Simulation summary

| crystal | symmetry | case | theory | remark | result |
|---|---|---|---|---|---|
| HfWN<sub>2</sub> | No. 187 | neutral Hf<sub>W</sub>, 36 atoms/cell | PBE | - | electronic DOS in a window of about ±0.4 eV centered on the Fermi energy 0.155 states/eV per atom |
| (100)-oriented rutile IrO<sub>2</sub> surface | - | 11.2 Å thick | vdW-DF-cx | doubtful: it includes the strain energy of another functional's geometry | surface energy 2.42 J/m^2 |
| (10-10)-oriented hcp Pd surface | - | 4.7 Å thick | r²SCAN | - | electronic DOS in a window of about ±0.2 eV centered on the Fermi energy 1.660 states/eV per atom |
| (11-20)-oriented CaFCl surface | No. 194 | 3.9 Å thick | PBE | - | theoretical E<sub>g</sub>^dir 5.430 eV |